Calculated properties

interface of Ga0.4375In0.5625As with Al0.5Ga0.5As0.125Sb0.875 grown on InP(001) by HSE06 + spin-orbit coupling => CBO (Al0.5Ga0.5As0.125Sb0.875 − Ga0.4375In0.5625As) 0.961 eV, VBO (Ga0.4375In0.5625As − Al0.5Ga0.5As0.125Sb0.875) -0.544 eV, calculated band gap E_g of Ga0.4375In0.5625As 0.601 eV, calculated band gap E_g of Al0.5Ga0.5As0.125Sb0.875 1.02 eV